Simulation summary

r2SCAN+rVV10 run on 3-atom Ni cluster on clean TiSi2(001) in the C54 structure, lowest form found, including any reaction with the surface (remark: may include a change of the surface itself; it reacts with the surface, and a lower structure may well be missing; the thin slab distorts; the surface is metastable, as it has a lower form) finished: shortest Ni-Ni distance within the cluster = 2.34 Å, shortest distance to a surface Si atom = 2.10 Å, net Bader charge on the cluster = -2.78 e, net Hirshfeld spin moment on the cluster = 0.0 μB, adhesion energy against the free cluster frozen in this shape (positive if bound) = 13.56 eV